First-principles data

zeta′-Au5Sn, gallium incorporated on the gold sublattice (next to 10 Au and 2 Sn), x_Ga = 20%
functional: HSE06
density of states within about 0.4 eV of the Fermi energy: 0.244 states/eV per atom

CaYPd6 (No. 123), neutral palladium vacancy (next to 2 Ca, 8 Pd and 2 Y), 32 atoms per supercell
functional: r²SCAN
density of states within about 0.4 eV of the Fermi energy: 0.598 states/eV per atom

Ba3In5 (No. 194), neutral barium vacancy (14-fold site), 32 atoms per supercell
functional: HISS
density of states within about 0.4 eV of the Fermi energy: 0.436 states/eV per atom

ScCu5Ga6Si (No. 1), middle impurity pair
functional: HSE06
density of states within about 0.4 eV of the Fermi energy: 0.212 states/eV per atom

Ge7Si3C4 (Cm), neutral Ge vacancy (site 3 of 7), 42-atom cell
functional: r²SCAN
density of states within about 0.4 eV of the Fermi energy: 0.197 states/eV per atom

Ba4La4Sb3As (No. 38)
functional: r2SCAN+SOC
density of states within about 0.4 eV of the Fermi energy: 0.987 states/eV per atom
energy relative to the composition-weighted average of BaLaSb and BaLaAs in their I4/mmm forms: 6.815 meV atom⁻¹

TaSn3SSe7 (No. 6)
functional: rVV10
density of states within about 0.4 eV of the Fermi energy: 0.255 states/eV per atom
G_Hill: 14.48 GPa
Hill Young's modulus E_H: 37.84 GPa
ν_H: 0.307

ScTiNi (Pnma)
functional: vdW-DF-cx
density of states within about 0.4 eV of the Fermi energy: 0.850 states/eV per atom

Pd4Ga3Sn (No. 146)
functional: GGA-PBEsol
density of states within about 0.4 eV of the Fermi energy: 0.212 states/eV per atom

Pd2PtAgO6 (No. 65)
functional: OFR2
density of states within about 0.4 eV of the Fermi energy: 0.377 states/eV per atom

V2NiSi2 (C2/m), Cu substituting for Ni, 1 in 6
functional: LDA
density of states within about 0.4 eV of the Fermi energy: 0.686 states/eV per atom

Mo2Sb3 (C2/m), Bi substituting for Sb (site 3 of 3), 1 in 18
functional: HSE06
remark: doubtful: the average over energy may be far from the value at the Fermi level itself, and can even change the other way
density of states within about 0.4 eV of the Fermi energy: 0.327 states/eV per atom

Al4Zr2C5 (No. 166), phosphorus incorporated on the carbon sublattice (next to 5 Al), x_P = 20%
functional: revTPSS
density of states within about 0.4 eV of the Fermi energy: 0.135 states/eV per atom

V4Pt5Pd (No. 123)
functional: GGA-PBEsol
density of states within about 0.4 eV of the Fermi energy: 0.808 states/eV per atom

FeGa (R-3m)
functional: SOGGA
density of states within about 0.4 eV of the Fermi energy: 0.726 states/eV per atom
spin polarization ratio near the Fermi energy: -36.98 %
largest single-site spin moment (m_max): 2.299 μ_B

Co2NiAl5 (No. 166), copper incorporated on the cobalt sublattice, x_Cu = 25%
functional: vdW-DF-cx
density of states within about 0.4 eV of the Fermi energy: 0.775 states/eV per atom
spin polarization ratio near the Fermi energy: -43.46 %
net magnetic moment of the simulation cell (spin only): 4.848 μ_B
largest single-site spin moment (m_max): 1.295 μ_B

Sr2NiPdIn2 (Pmn21)
functional: r²SCAN
density of states within about 0.4 eV of the Fermi energy: 0.576 states/eV per atom
energy relative to the composition-weighted average of SrPdIn and SrNiIn in their Pnma forms: 1.307 meV atom⁻¹

Heusler ZrCo2Al, gallium incorporated on the aluminum sublattice, 1 out of 8
functional: r2SCAN+rVV10
density of states within about 0.4 eV of the Fermi energy: 0.422 states/eV per atom
spin polarization ratio near the Fermi energy: 60.61 %
net magnetic moment of the simulation cell (spin only): 8.009 μ_B
largest single-site spin moment (m_max): 0.788 μ_B

Fe13Ge3 (No. 221), lithium incorporated on the iron sublattice (site 2 of 4), 1 out of 26
functional: GGA-PBEsol
density of states within about 0.4 eV of the Fermi energy: 0.961 states/eV per atom
spin polarization ratio near the Fermi energy: -6.71 %
net magnetic moment of the simulation cell (spin only): 47.44 μ_B
largest single-site spin moment (m_max): 2.449 μ_B

Y5AgZn2 (No. 69), cadmium incorporated on the zinc sublattice, 1 out of 8
functional: HSE06
density of states within about 0.4 eV of the Fermi energy: 0.830 states/eV per atom

ZrNi2Al5 (C2/m)
functional: OFR2
density of states within about 0.4 eV of the Fermi energy: 0.306 states/eV per atom

Cr2Ir9Ni (No. 123), neutral iridium vacancy (site 1 of 4), 48 atoms per supercell
functional: r²SCAN
remark: doubtful
density of states within about 0.4 eV of the Fermi energy: 0.848 states/eV per atom
spin polarization ratio near the Fermi energy: 18.72 %
net magnetic moment of the simulation cell (spin only): 6.035 μ_B
largest single-site spin moment (m_max): 2.454 μ_B

Ca2PtAu (No. 38), lanthanum incorporated on the calcium sublattice (next to 4 Au and 3 Pt), 1 out of 12
functional: HSE06
density of states within about 0.4 eV of the Fermi energy: 0.333 states/eV per atom

MgRh2Si (No. 63), neutral rhodium vacancy, 24 atoms per supercell
functional: r²SCAN
density of states within about 0.4 eV of the Fermi energy: 0.467 states/eV per atom

Ba4BiSe2 (No. 141)
functional: r2SCAN+SOC
remark: doubtful: the average over energy may be far from the value at the Fermi level itself, and can even change the other way
density of states within about 0.4 eV of the Fermi energy: 0.648 states/eV per atom

1T-NbTe2
functional: HSE12s
density of states within about 0.4 eV of the Fermi energy: 0.493 states/eV per atom

Sc3CoPd2 (No. 123), nickel incorporated on the cobalt sublattice, 1 out of 4
functional: r²SCAN
density of states within about 0.4 eV of the Fermi energy: 0.581 states/eV per atom
spin polarization ratio near the Fermi energy: 2.73 %
largest single-site spin moment (m_max): 1.451 μ_B

Y2VIr2Rh (No. 12)
functional: optPBE-vdW
density of states within about 0.4 eV of the Fermi energy: 0.632 states/eV per atom
energy relative to the composition-weighted average of Y2VIr3 and Y2VRh3 in their R-3m forms: -5.305 meV atom⁻¹

Ti2CrIr (No. 123), manganese incorporated on the chromium sublattice, x_Mn = 25%
functional: WC
density of states within about 0.4 eV of the Fermi energy: 0.743 states/eV per atom
spin polarization ratio near the Fermi energy: -12.65 %

MgCu4In (F-43m), Ag substituting for Cu, 1 in 16
functional: GGA-PBEsol
density of states within about 0.4 eV of the Fermi energy: 0.394 states/eV per atom

Mg3Y3PdCuAl (P3), neutral Mg interstitial, 27-atom cell
functional: r²SCAN
density of states within about 0.4 eV of the Fermi energy: 0.615 states/eV per atom

Zr2TiNbN4 (No. 99), neutral titanium vacancy, 32 atoms per supercell
functional: GGA-PBEsol
density of states within about 0.4 eV of the Fermi energy: 0.365 states/eV per atom